Calculated properties

* Sn₄AuSb (No. 15), (010) facet, slab thickness = 8.7 Å: r²SCAN work function 4.65 eV
* MgAg2Cu (I-4m2), (100) surface, 5.9 Å film: r²SCAN surface energy 1.09 J/m²
* MnCu₂AgSe₄ (No. 121), lead substituting for manganese, 1 in every 4 substituted: r²SCAN density of states within about 0.4 eV of the Fermi level 0.638 states/eV per atom, spin polarisation near the Fermi level 18.15 %, net spin moment of the cell 7.162 μB, largest spin moment on one atom 3.921 μB
* BeZn3O4 (Pmn21), Cd substituting for Zn (site 2 of 2), 1 in 12: HSE06 computed widest gap near the Fermi level 3.253 eV, computed gap between filled and empty levels 3.253 eV
* Sn₃YLa₄ (No. 140), (101) facet, slab thickness = 11.1 Å: HISS (remark: doubtful: it includes the strain energy of another functional's geometry) surface energy 0.90 J/m²
* MnO (No. 166), with -3.6% equibiaxial strain applied parallel to (0001): r²SCAN largest spin moment on one atom 4.417 μB; vs observed: unstrained MnO (NaCl type, rhombohedrally distorted, R-3m): ordered moment = 4.7 μB (for Mn)
* PdVS₂ (No. 187), (112̄0) facet, slab thickness = 7.7 Å: r2SCAN+SOC (remark: doubtful: it includes the strain energy of another functional's geometry) surface energy 1.09 J/m²
* Sb₂AsS₂ (No. 12), aluminum substituting for arsenic, 1 in every 6 substituted: r2SCAN+D3(BJ) substitution energy 0.68 eV
* Bi2O2BrI (P4mm), sheet, 1 layer: LDA electron effective mass 0.21 electron masses
* Zn₂HgS₃ (No. 44), (100) facet, slab thickness = 7.8 Å: N12-SX computed smallest direct gap 2.787 eV
* GaHg₂CuTeS₃ (No. 8): PBEsol+D3(BJ) (remark: doubtful: it includes the strain energy of another functional's geometry) energy of mixing from CuHg2GaS4 and CuHg2GaTe4 in the I-42m structure 19.64 meV/atom
* HfCrCN (No. 156), neutral carbon vacancy defect (site 2 of 3), 48-atom supercell, elemental reference states: PET-OMat-S (machine-learned potential) formation energy 1.19 eV
* W₅MoNb (No. 8): PET-MAD-S 1.6 (machine-learned potential) volume 16.2 Å³ per atom
* Al₆GaN₃P₄ (No. 160), neutral aluminum vacancy defect (site 1 of 6), 42-atom supercell, elemental reference states: mBEEF (remark: doubtful: it includes the strain energy of another functional's geometry) formation energy 4.91 eV
* Mo₄NbTa₂Ti (No. 166), neutral niobium vacancy defect, 32-atom supercell, elemental reference states: r2SCAN+SOC formation energy 4.26 eV
* TaZr₄N₄ (No. 87): PBEsol formation energy -1.68 eV per atom
* AlRu₂Ce₂ (No. 64), (110) facet, slab thickness = 10.1 Å: PBEsol work function 3.31 eV
* La4Zr3O12 (R-3), neutral La-on-Zr antisite (site 2 of 2), 38-atom cell: TM net spin moment of the cell 1 μB, largest spin moment on one atom 0.233 μB
* GaCuPdHf (No. 216), (110) facet, slab thickness = 6.6 Å: r²SCAN surface energy 1.68 J/m²
* Ti₂CrTe₄ (No. 12), (110) facet, slab thickness = 3.6 Å: TASK ionization energy 4.90 eV
* Mo₈Ta (No. 139), tungsten substituting for molybdenum (next to 6 Mo and 2 Ta), 1 in every 24 substituted: r²SCAN density of states within about 0.4 eV of the Fermi level 0.531 states/eV per atom
* CoWGe (No. 189): HSE06 density of states within about 0.2 eV of the Fermi level 0.375 states/eV per atom, spin polarisation near the Fermi level -22.61 %, largest spin moment on one atom 1.574 μB
* H₂Al₂TeSeO₁₀ (No. 5): PBEsol (remark: doubtful) hole mass (harmonic mean over directions) 3.229 m_e
* ordered PbS₀.₇₅Se₀.₂₅ (No. 11), (010) facet, slab thickness = 6.3 Å: HSE06 electron affinity 3.68 eV
* Pt3Ga, (101) film, about 9 Å thick: PBEsol density of states within about 0.2 eV of the Fermi level 0.740 states/eV per atom
* CrSbSe₃ (No. 62), titanium substituting for chromium, 1 in every 8 substituted: r²SCAN net spin moment of the cell 22 μB, largest spin moment on one atom 3.163 μB
* TaHf₃S₇Se (No. 156), bromine substituting for sulfur (site 4 of 7), 1 in every 28 substituted: optB88-vdW (remark: doubtful: it includes the strain energy of another functional's geometry) substitution energy -0.26 eV
* TiZnF₆ (No. 225), neutral interstitial titanium, 32-atom supercell: PBEsol net spin moment of the cell 4 μB, largest spin moment on one atom 1.611 μB
* TiO2-II (Pbcn), Ce substituting for Ti, 1 in 8: PBEsol lattice constant a 4.641 Å, lattice constant b 5.548 Å, lattice constant c 4.975 Å, mean distance from the doped site to its 6 nearest neighbours 2.208 Å, change in volume per atom 5.275 %
* Rh₂LaSrN₂ (No. 115), oxygen substituting for nitrogen, 1 in every 8 substituted: HSE06 density of states within about 0.4 eV of the Fermi level 0.328 states/eV per atom
* V4MoIr5 (P4/mmm), (101) surface, 10.8 Å film: HSE06 computed band gap 0.00 eV
* YSiTe₃ (No. 162), two-dimensional structure, 3 layers thick: HISS computed band gap 1.83 eV